{"compound": "Heusler AlAu2Sc (111) surface", "method": "r2SCAN+rVV10", "surface formation energy [J m⁻²]": 1.51}
{"compound": "CaP16Sr16Zn7", "space_group": "P1", "method": "HSEsol", "ΔEf [eV atom⁻¹]": -1.07}